First-principles data

BLYP+D3 gives a neutral vacancy on the Al sublattice (V(Al)) in ordered Ga₁.₅Al₀.₅O₃ in Cm (supercell size: 40 atoms) a net spin moment of the cell of 3 μB and a largest spin moment on one atom of 0.583 μB. DFT-PBE gives Si-site As (As(Si)) (site 8 of 9) in ordered Ge₀.₂₅Si₀.₇₅ in P3m1 (1/36 substitution) (remark: doubtful: the moment doesn't fit the electron count, so bands are partly filled on this k-mesh) a net spin moment of the cell of 0.731 μB and a largest spin moment on one atom of 0.022 μB. DFT-PBEsol predicts that Cr-site Co (Co(Cr)) in spinel cadmium thiochromite in Fd3̄m (x_Co = 25%) has a net spin moment of the cell of 9 μB and a largest spin moment on one atom of 2.626 μB. DFT-PBEsol gives K substituting for Sr in SrBe3O4 in P-62c (1 in 6) (remark: doubtful: the moment doesn't fit the electron count, so bands are partly filled on this k-mesh) a net spin moment of the cell of 0.852 μB and a largest spin moment on one atom of 0.104 μB. DFT-PBEsol predicts that In substituting for Sn (next to 1 Ge and 3 Si) in Sn2Ge3Si3 in P3m1 (25% In) (remark: doubtful) has a net spin moment of the cell of 0.126 μB and a largest spin moment on one atom of 0.022 μB. r2SCAN+D3(BJ) predicts that O-site N (N(O)) (site 3 of 4) in zinc metasilicate in Imm2 (1/30 substitution) has a net spin moment of the cell of 1 μB and a largest spin moment on one atom of 0.554 μB. LAK predicts that Ni-site Cu (Cu(Ni)) in caesium nickel chloride in P6₃/mmc (x_Cu = 25%) has a net spin moment of the cell of 7 μB and a largest spin moment on one atom of 1.606 μB. DFT (LDA) predicts that a neutral vacancy on the In sublattice (V(In)) in ordered Sc₀.₇₅In₀.₂₅N in Pmmm (supercell size: 32 atoms) (remark: doubtful: the moment doesn't fit the electron count, so bands are partly filled on this k-mesh) has a net spin moment of the cell of 1.594 μB and a largest spin moment on one atom of 0.147 μB.